{"compound": "CsCu6P2", "space_group": "I4/mmm", "method": "DFT (r2SCAN)", "density [g/cm³]": 5.93, "energy above competing phases [meV/atom]": 31, "cohesive energy [eV/atom]": 3.59, "states at Fermi level [per eV per atom]": 0.26}
{"compound": "SrN", "space_group": "C2/m", "method": "r2SCAN+rVV10", "density [g/cm³]": 4.02, "energy above competing phases [meV/atom]": -9, "cohesive energy [eV/atom]": 4.11}